According to r²SCAN+rVV10, rhombohedral Rb₂YInI₆ (rubidium yttrium indium iodide) (space group R3, no. 146) has an electrons per atom (filled shells, I 5p) of 5.4 and a band centre from the valence band top (filled shells, I 5p) of -1.91 eV.
According to r2SCAN, monoclinic In-Ga compound In₂Ga₅ (space group C2/m, no. 12) has an electrons per atom (filled shells, In 5s) of 1.2, a band centre from the Fermi level (filled shells, In 5s) of -4.49 eV, an electrons per atom (filled shells, In 5p) of 1.5, a band centre from the Fermi level (filled shells, In 5p) of -3.82 eV, an electrons per atom (filled shells, Ga 4s) of 1.1 and a band centre from the Fermi level (filled shells, Ga 4s) of -6.11 eV.
According to r²SCAN+rVV10, AgGeTe2 (space group Pmn21) has an electrons per atom (filled shells, Ag 4d) of 9.9, a band centre from the Fermi level (filled shells, Ag 4d) of -4.14 eV, an electrons per atom (filled shells, Ge 4s) of 1.7, a band centre from the Fermi level (filled shells, Ge 4s) of -8.15 eV, an electrons per atom (filled shells, Ge 4p) of 2.4 and an electrons per atom (filled shells, Te 5s) of 1.8.
According to r2SCAN, tetragonal Ra₃SiO₅ (space group I4/mcm, no. 140) has an electrons per atom (filled shells, Si 3p) of 0.9, a band centre from the valence band top (filled shells, Si 3p) of -4.27 eV, an electrons per atom (filled shells, O 2p) of 5.3 and a band centre from the valence band top (filled shells, O 2p) of -2.42 eV.
According to r²SCAN+rVV10, monoclinic Hg₂SIBr (space group C2/m, no. 12) has an electrons per atom (filled shells, Hg 5d) of 9.9, a band centre from the valence band top (filled shells, Hg 5d) of -6.33 eV, an electrons per atom (filled shells, S 3p) of 4.8, a band centre from the valence band top (filled shells, S 3p) of -2.43 eV, an electrons per atom (filled shells, I 5p) of 5.5 and a band centre from the valence band top (filled shells, I 5p) of -1.48 eV.
At the r2SCAN level, tetragonal Y-Sc-Pd compound YSc₅Pd₄ (space group P4/mmm, no. 123) shows an electrons per atom (filled shells, Y 4d) of 2.3, a band centre from the Fermi level (filled shells, Y 4d) of -0.93 eV, an electrons per atom (filled shells, Sc 3d) of 1.7, a band centre from the Fermi level (filled shells, Sc 3d) of -2.09 eV, an electrons per atom (filled shells, Pd 4d) of 9.3 and a band centre from the Fermi level (filled shells, Pd 4d) of -3.68 eV.
At the r²SCAN+rVV10 level, monoclinic C₅H₅ClNO₄Re (space group P2₁/c, no. 14) shows an electrons per atom (filled shells, N 2p) of 3.5, a band centre from the valence band top (filled shells, N 2p) of -6.33 eV, an electrons per atom (filled shells, H 1s) of 0.6, a band centre from the valence band top (filled shells, H 1s) of -5.66 eV, an electrons per atom (filled shells, Re 5d) of 3.9 and a band centre from the valence band top (filled shells, Re 5d) of -4.11 eV.
According to r²SCAN+rVV10, orthorhombic CsCuZrTeSe₂ (space group Cmcm, no. 63) has an electrons per atom (filled shells, Cs 5p) of 6.0, a band centre from the valence band top (filled shells, Cs 5p) of -9.64 eV, an electrons per atom (filled shells, Cu 3d) of 9.7, a band centre from the valence band top (filled shells, Cu 3d) of -2.99 eV, an electrons per atom (filled shells, Zr 4d) of 2.7 and an electrons per atom (filled shells, Te 5s) of 1.8.
At the r2SCAN level, orthorhombic Sc₂HfRu₃Si₃ (scandium hafnium ruthenium silicide) (space group Amm2, no. 38) shows an electrons per atom (filled shells, Sc 3d) of 1.9, a band centre from the Fermi level (filled shells, Sc 3d) of -2.40 eV, an electrons per atom (filled shells, Hf 5d) of 3.1, a band centre from the Fermi level (filled shells, Hf 5d) of -2.95 eV, an electrons per atom (filled shells, Ru 4d) of 7.4 and a band centre from the Fermi level (filled shells, Ru 4d) of -2.76 eV.
At the r²SCAN+rVV10 level, triclinic C₁₃H₁₃F₂NO₅ (space group P1̄, no. 2) shows an electrons per atom (filled shells, C 2p) of 2.6, a band centre from the valence band top (filled shells, C 2p) of -5.15 eV, an electrons per atom (filled shells, H 1s) of 0.7, a band centre from the valence band top (filled shells, H 1s) of -5.34 eV, an electrons per atom (filled shells, O 2p) of 4.4 and a band centre from the valence band top (filled shells, O 2p) of -4.03 eV.
At the r2SCAN level, rhombohedral Rb₂Pb(CO₃)₂ (space group R3̄m, no. 166) shows an electrons per atom (filled shells, Rb 4p) of 6.0, a band centre from the valence band top (filled shells, Rb 4p) of -9.36 eV, an electrons per atom (filled shells, Pb 6s) of 1.9, a band centre from the valence band top (filled shells, Pb 6s) of -5.42 eV, an electrons per atom (filled shells, Pb 6p) of 0.9 and a band centre from the valence band top (filled shells, Pb 6p) of -4.77 eV.
According to r2SCAN, orthorhombic Sc-Co-Ga compound Sc₅Co₅Ga (space group Cmcm, no. 63) has an electrons per atom (filled shells, Ga 4p) of 2.7 and a band centre from the Fermi level (filled shells, Ga 4p) of -2.97 eV.